Simulation summary

| compound | space group | system | theory | remark | result |
|---|---|---|---|---|---|
| monoclinic zirconium oxide | P2_1/c | V_Zr defect, spin-polarized, total moment 1 μB at charge state -1 and 0 μB at charge state -2, not the lowest-energy structure but a metastable one at charge state -1 | r2SCAN | one charge is never the lowest (negative U) | configuration coordinate displacement ΔQ for the -1/-2 transition 3.57 amu^½ Å; max. atomic displacement, -1/-2 0.41 Å |
| alpha-quartz SiO2 | P3221 | C on O's site next to interstitial H, net spin 0 μB at charge +1 and 1 μB at charge 0 | DD-r2SCAN | - | configuration coordinate displacement ΔQ for the +1/0 transition 1.80 amu^½ Å; max. atomic displacement, +1/0 0.15 Å |
| elemental silicon-I | - | (Sb_Si + H_i) complex, net spin moment: 0 μB for charge +2, 1 μB for charge +1 | DD-r2SCAN | one charge is never the lowest (negative U); the pair isn't bound at some charges | configuration coordinate displacement ΔQ for the +2/+1 transition 0.82 amu^½ Å; max. atomic displacement, +2/+1 0.14 Å |
| 4H-carborundum | P6_3mc | Cl_C defect, h configuration on the C sublattice, M(q = +1) = 0 μ_B, M(q = 0) = 1 μ_B | r2SCAN | the spin is unsure | configuration coordinate displacement ΔQ for the +1/0 transition 1.49 amu^½ Å; max. atomic displacement, +1/0 0.26 Å |
| m-hafnium dioxide | - | N_O defect, O site surrounded by 3 Hf atoms averaging 2.08 Å away, m_tot(q = +3) = 0 μB, m_tot(q = +2) = 1 μB, q = +2 not in its ground-state configuration | HISS | one charge is never the lowest (negative U) | configuration coordinate displacement ΔQ for the +3/+2 transition 5.55 amu^½ Å; max. atomic displacement, +3/+2 0.85 Å |
| zinc-blende SiGe | - | B_i defect, chemically ordered alloy, total spin moment of 0 μ_B in the +1 charge state and 1 μ_B in the 0 charge state, with the +1 state in a metastable geometry | DD-r2SCAN | one charge is never the lowest (negative U) | configuration coordinate displacement ΔQ for the +1/0 transition 3.15 amu^½ Å; max. atomic displacement, +1/0 0.35 Å |
| diamond-cubic germanium | Fd-3m | O_Ge defect, net spin moment: 1 μB for charge -1, 0 μB for charge -2 | HSE06 | it has rearranged away from the named sites | configuration coordinate displacement ΔQ for the -1/-2 transition 2.75 amu^½ Å; max. atomic displacement, -1/-2 0.14 Å |
| sinoite (disilicon dinitride oxide) | - | H_i defect, net spin moment: 0 μB for charge +1, 1 μB for charge 0 | DD-r2SCAN | one charge is never the lowest (negative U) | configuration coordinate displacement ΔQ for the +1/0 transition 2.05 amu^½ Å; max. atomic displacement, +1/0 1.34 Å |
| β-trisilicon tetranitride | P6_3/m | Zn_Si defect, net spin moment: 1 μB for charge +1, 2 μB for charge 0 | DD-r2SCAN | the spin is unsure | configuration coordinate displacement ΔQ for the +1/0 transition 3.95 amu^½ Å; max. atomic displacement, +1/0 0.72 Å |
| wurtzite GaN | P63mc | Si on N's site, net spin 0 μB at charge +5 and 1 μB at charge +4 | HSE06 | it has rearranged away from the named sites; one charge is never the lowest (negative U); the same atoms are lower as another defect; an unsure charge correction | configuration coordinate displacement ΔQ for the +5/+4 transition 5.81 amu^½ Å; max. atomic displacement, +5/+4 0.56 Å |
| corundum (aluminium oxide) | - | Pd_Al defect, net spin moment: 1 μB for charge 0, 2 μB for charge -1 | DD-r2SCAN | - | configuration coordinate displacement ΔQ for the 0/-1 transition 1.69 amu^½ Å; max. atomic displacement, 0/-1 0.14 Å |
| indium gallium zinc oxide | P2/m | N_O defect, cation-ordered structure, O site coordinated by 2 Ga + 2 Zn, average distance 1.99 Å, total magnetic moment 1 μB for q = +2 and 2 μB for q = +1, metastable configuration for q = +1 | HISS | one charge is never the lowest (negative U) | configuration coordinate displacement ΔQ for the +2/+1 transition 3.88 amu^½ Å; max. atomic displacement, +2/+1 0.21 Å |
| bixbyite indium sesquioxide | Ia-3 | Cu_In defect, In site surrounded by 6 O atoms averaging 2.18 Å away, m_tot(q = 0) = 2 μB, m_tot(q = -1) = 1 μB, q = -1 not in its ground-state configuration | HSE06 | - | configuration coordinate displacement ΔQ for the 0/-1 transition 2.42 amu^½ Å; max. atomic displacement, 0/-1 0.29 Å |
| an O vacancy near the interface of SiO2 on the polar faces of GaN | - | 5.8 Å into the amorphous SiO2 from interface 1, the Ga face, (0001), of GaN against SiO2, at a site bonded to 2 Si | HSE06 | one site in one model; a metastable level; includes a wider rearrangement of the stack; not converged with the cell's size; this method missed its lab check; includes rebonding | configuration coordinate displacement ΔQ for the +1/0 transition 24.9 amu^½ Å |
| H_i point defect near the interface of a-Al2O3 on a-InGaZn4O7 | - | depth of 3.9 Å in amorphous Al2O3 from interface 1, 1 O neighbor(s) in charge state +1, 2 Al neighbor(s) in charge state -1 | HSE06 | one site in one model; one charge is only metastable; this method missed its lab check; includes rebonding | configuration coordinate displacement ΔQ for the +1/-1 transition 12.8 amu^½ Å |
| wurtzite zinc(II) oxide | P6_3mc | (V_O + H_i) complex, spin-polarized, total moment 1 μB at charge state +2 and 0 μB at charge state +1, not the lowest-energy structure but a metastable one at charge state +1 | HISS | one charge is never the lowest (negative U); the pair isn't bound at some charges | configuration coordinate displacement ΔQ for the +2/+1 transition 6.02 amu^½ Å; max. atomic displacement, +2/+1 0.38 Å |
| beta-Ga2O3 | C2/m | N on O's site, on the O site with 3 Ga neighbours at a mean 1.91 Å, net spin 1 μB at charge +4 and 0 μB at charge +3 | HSE06 | it has rearranged away from the named sites; the same atoms are lower as another defect; one charge is never the lowest (negative U); the spin is unsure | configuration coordinate displacement ΔQ for the +4/+3 transition 3.29 amu^½ Å; max. atomic displacement, +4/+3 0.32 Å |
| HfSiO4 | I41/amd | vacancy of Hf, net spin 0 μB at charge 0 and 1 μB at charge -1 | HISS | one charge is never the lowest (negative U) | configuration coordinate displacement ΔQ for the 0/-1 transition 6.23 amu^½ Å; max. atomic displacement, 0/-1 0.88 Å |